According to r2SCAN+U, NiCoO3 in #2 has an electrons per atom (filled shells, Ni 3d) of 8.2, a band centre from the valence band top (filled shells, Ni 3d) of -2.91 eV, an electrons per atom (filled shells, Co 3d) of 6.9, a band centre from the valence band top (filled shells, Co 3d) of -3.66 eV, an electrons per atom (filled shells, O 2p) of 5.0 and a band centre from the valence band top (filled shells, O 2p) of -3.60 eV.

At the DFT-r2SCAN level, Zr4CoNiP2 in #6 shows an electrons per atom (filled shells, Zr 4d) of 3.1, a band centre from the Fermi level (filled shells, Zr 4d) of -2.11 eV, an electrons per atom (filled shells, Co 3d) of 7.8, a band centre from the Fermi level (filled shells, Co 3d) of -2.01 eV, an electrons per atom (filled shells, Ni 3d) of 8.8 and a band centre from the Fermi level (filled shells, Ni 3d) of -2.33 eV.

At the r2SCAN+rVV10 level, K2Hg3Si2S8 in C2 shows an electrons per atom (filled shells, K 3p) of 6.0, a band centre from the valence band top (filled shells, K 3p) of -13.08 eV, an electrons per atom (filled shells, Hg 5d) of 9.9, a band centre from the valence band top (filled shells, Hg 5d) of -6.65 eV, an electrons per atom (filled shells, Si 3p) of 2.2 and an electrons per atom (filled shells, S 3p) of 4.8.

At the DFT-r2SCAN level, InGa2 in #65 shows an electrons per atom (filled shells, Ga 4p) of 1.8 and a band centre from the Fermi level (filled shells, Ga 4p) of -3.98 eV.

At the r2SCAN+U level, CsAcW2O7 in P4/mmm shows an electrons per atom (filled shells, Cs 5p) of 6.0, a band centre from the valence band top (filled shells, Cs 5p) of -8.99 eV, an electrons per atom (filled shells, Ac 6d) of 1.0, a band centre from the valence band top (filled shells, Ac 6d) of -4.98 eV, an electrons per atom (filled shells, Ac 5f) of 0.4 and a band centre from the valence band top (filled shells, Ac 5f) of -4.55 eV.

According to DFT-r2SCAN, Sc4Pt2AgAu in #166 has an electrons per atom (filled shells, Sc 3d) of 1.8, a band centre from the Fermi level (filled shells, Sc 3d) of -2.59 eV, an electrons per atom (filled shells, Pt 5d) of 9.0, a band centre from the Fermi level (filled shells, Pt 5d) of -3.65 eV, an electrons per atom (filled shells, Ag 4d) of 9.7 and a band centre from the Fermi level (filled shells, Ag 4d) of -5.63 eV.

According to DFT-r2SCAN, SrMg11Zn in C2/m has an electrons per atom (filled shells, Zn 3d) of 10 and a band centre from the Fermi level (filled shells, Zn 3d) of -7.42 eV.

According to r2SCAN+rVV10, C19H6F6O6 in #4 has an electrons per atom (filled shells, C 2p) of 2.5, a band centre from the valence band top (filled shells, C 2p) of -4.82 eV, an electrons per atom (filled shells, H 1s) of 0.7, a band centre from the valence band top (filled shells, H 1s) of -5.12 eV, an electrons per atom (filled shells, O 2p) of 4.5 and a band centre from the valence band top (filled shells, O 2p) of -3.27 eV.

At the r2SCAN+rVV10 level, Ba6SbP2I3 in C2/m shows an electrons per atom (filled shells, Ba 5p) of 6.0, a band centre from the valence band top (filled shells, Ba 5p) of -12.95 eV, an electrons per atom (filled shells, Sb 5s) of 1.8, a band centre from the valence band top (filled shells, Sb 5s) of -7.08 eV, an electrons per atom (filled shells, Sb 5p) of 5.0 and a band centre from the valence band top (filled shells, Sb 5p) of -0.23 eV.

At the DFT-r2SCAN level, SrTc2F11 in #140 shows an electrons per atom (filled shells, Tc 4d) of 4.4, a band centre from the valence band top (filled shells, Tc 4d) of -3.98 eV, an electrons per atom (filled shells, F 2p) of 5.5 and a band centre from the valence band top (filled shells, F 2p) of -4.17 eV.

According to DFT-r2SCAN, La2Pd4Au2Ge in #139 has an electrons per atom (filled shells, La 5d) of 1.9, a band centre from the Fermi level (filled shells, La 5d) of -3.32 eV, an electrons per atom (filled shells, La 4f) of 0.2, a band centre from the Fermi level (filled shells, La 4f) of -2.80 eV, an electrons per atom (filled shells, Pd 4d) of 9.3 and a band centre from the Fermi level (filled shells, Pd 4d) of -3.23 eV.

At the DFT-r2SCAN level, olivine-type NaLuGeO4 shows an electrons per atom (filled shells, Ge 4p) of 1.0, a band centre from the valence band top (filled shells, Ge 4p) of -3.52 eV, an electrons per atom (filled shells, O 2p) of 5.0 and a band centre from the valence band top (filled shells, O 2p) of -1.84 eV.

At the DFT-r2SCAN level, CaMg2Ag in #63 shows an electrons per atom (filled shells, Ag 4d) of 9.9 and a band centre from the Fermi level (filled shells, Ag 4d) of -5.34 eV.

At the DFT-r2SCAN level, Y3Pd2Sn3 in #63 shows an electrons per atom (filled shells, Sn 5p) of 3.0 and a band centre from the Fermi level (filled shells, Sn 5p) of -2.68 eV.

At the DFT-r2SCAN level, La2RuIr3Ga4 in #115 shows an electrons per atom (filled shells, La 5d) of 2.0, a band centre from the Fermi level (filled shells, La 5d) of -2.86 eV, an electrons per atom (filled shells, La 4f) of 0.2, a band centre from the Fermi level (filled shells, La 4f) of -1.81 eV, an electrons per atom (filled shells, Ru 4d) of 7.5 and a band centre from the Fermi level (filled shells, Ru 4d) of -1.73 eV.

At the DFT-r2SCAN level, CaBiO2F in P21/m shows an electrons per atom (filled shells, F 2p) of 5.8 and a band centre from the valence band top (filled shells, F 2p) of -3.14 eV.